Computed values

At the r2SCAN+rVV10 level, MeSH adsorbed on amorphous SiO2 with 4.1 Si-CH3 per nm² (undissociated, 0.69 molecules/nm²) (remark: one small patch, and a learned potential made the glass) shows an adsorbate net charge from Bader analysis of 0.02 e and a vacuum-level change caused by the adsorbate of 0.20 eV. At the r2SCAN meta-GGA level, a Ga atom (bonded to 4 O; 3.91 Å from the defect) at interstitial H (charge -1; as H on metal; nearest metals In at 1.8 Å, Zn at 2.7 Å, Zn at 2.7 Å, Ga at 2.9 Å and Ga at 3.3 Å) in low-density a-InGaZnO4 model with ρ = 5.24 g·cm⁻³ (remark: such values missed their lab check; a learned potential made the glass; usually not the lowest form at this charge) shows a ⁷¹Ga C_Q of 12.0 MHz and a quadrupole asymmetry parameter η of 0.36.